formula & space group & case & theory & remark & surface formation energy [J m-2] & experimental value \\
\hline
wurtzite InSb & - & (10-10) face, 8.0 Å thick film & WC & doubtful: it includes the strain energy of another functional's geometry & 0.39 & - \\
D0c AlPt3 & - & (101) face, 4.5 Å thick film & PBE & doubtful: it includes the strain energy of another functional's geometry & 1.65 & - \\
InBP2 & R3m, No. 160 & (11-20) face, 5.4 Å thick film & PBE & doubtful: it includes the strain energy of another functional's geometry & 0.06 & - \\
Ta2O5 & Cmmm, No. 65 & (010) face, 13.1 Å thick film & vdW-DF-cx & doubtful: it includes the strain energy of another functional's geometry & 0.95 & - \\
hexagonal GdCl3 & - & (0001) face, 4.1 Å thick film & PBE & - & 0.00 & - \\
TiZrO4 & Pc, No. 7 & (010) face, 14.9 Å thick film & PET-OMat-S (machine-learned potential) & - & 0.89 & - \\
rutile-type SiO2 & - & (100) face, 10.6 Å thick film & SevenNet-l3i5 (machine-learned potential) & - & 1.03 & SiO2 (amorphous): mean surface energy = 0.259 J/m² (296 K, heat of solution) \\
CuPt-ordered GaAlAs2 & R3m & (11-20) surface, 6.1 Å film & PET-OMAD-S (machine-learned potential) & - & 0.74 & - \\
D023 Al3Zr & - & (100) face, 10.0 Å thick film & EAM (force field) & - & 1.03 & - \\
SnCu3 & P6_3/mmc, No. 194 & (0001) face, 6.5 Å thick film & WC & doubtful: it includes the strain energy of another functional's geometry & 1.44 & - \\
Al3InN4 & P3m1, No. 156 & (11-20) face, 6.4 Å thick film & LDA & doubtful: it includes the strain energy of another functional's geometry & 1.92 & - \\
TaSiAs & P4/nmm & (100) surface, 10.4 Å film & r2SCAN & - & 2.01 & - \\
NbTa2C3 & I4/mmm, No. 139 & (001) face, 6.7 Å thick film & SevenNet-0 (machine-learned potential) & - & 1.70 & - \\
CrCTe & Pmn2_1, No. 31 & (100) face, 8.5 Å thick film & PBE & - & 0.37 & - \\
Ti2CuAl3 & Cm & (010) surface, 3.8 Å film & r2SCAN & doubtful: it includes the strain energy of another functional's geometry & 1.89 & - \\
Zn4CdS5 & I-4m2, No. 119 & (100) face, 7.8 Å thick film & Stillinger-Weber (force field) & - & 1.12 & - \\
Heusler GaPd2Li & Fm-3m, No. 225 & (110) face, 6.3 Å thick film & LDA & doubtful: it includes the strain energy of another functional's geometry & 1.45 & - \\
Mo6W & R-3, No. 148 & (11-20) face, 11.7 Å thick film & SevenNet-0 (machine-learned potential) & - & 2.69 & - \\
Pt2Mo-type Ni2V & Immm, No. 71 & (010) face, 5.3 Å thick film & r2SCAN & doubtful: it includes the strain energy of another functional's geometry & 3.20 & - \\
RuBiO3 & R3c, No. 161 & (11-20) face, 8.7 Å thick film & r2SCAN & doubtful: it includes the strain energy of another functional's geometry & 1.11 & - \\
Cs2SnI6 & Fm-3m & (111) surface, 20.9 Å film & LAK & doubtful: it includes the strain energy of another functional's geometry & 0.09 & - \\
pyrite-type PtSb2 & Pa-3 & (001) surface, 9.8 Å film & LDA & doubtful: it includes the strain energy of another functional's geometry & 0.92 & - \\
Bi8PdPt3 & R-3, No. 148 & (0001) face, 11.7 Å thick film & PET-OMat-S (machine-learned potential) & - & 0.63 & - \\
GaCuO2 & Pna2_1, No. 33 & (100) face, 13.3 Å thick film & PBEsol & - & 0.80 & - \\
Mo2VGeSi5 & Cm, No. 8 & (010) face, 4.5 Å thick film & PBEsol & - & 2.18 & - \\
ZrNi4As2 & P42/mnm & (001) surface, 3.7 Å film & PBEsol & - & 1.75 & - \\
Al2Fe4NbTa & R-3m, No. 166 & (11-20) face, 8.4 Å thick film & optB88-vdW & doubtful: it includes the strain energy of another functional's geometry & 2.95 & - \\
Sn3Hg & P6_3/mmc, No. 194 & (0001) face, 8.2 Å thick film & r2SCAN & doubtful: it includes the strain energy of another functional's geometry & 0.29 & - \\
Ba2N & R-3m, No. 166 & (11-20) face, 7.9 Å thick film & MACE-MPA-0 (machine-learned potential) & - & 0.16 & - \\
MgO & Fm-3m & (001) surface, 10.6 Å film & SCAN & - & 1.12 & surface energy = 1.2 J/m² ((001) face, extrapolated to 0 K, cleavage or contact angle) \\
rock-salt VC & Fm-3m & (001) surface, 10.3 Å film & PBEsol & - & 1.52 & VC (Fm-3m): mean surface energy = 1.35 J/m² \\
Al2GaSb2As & Imm2, No. 44 & (100) face, 4.3 Å thick film & r2SCAN & - & 0.52 & - \\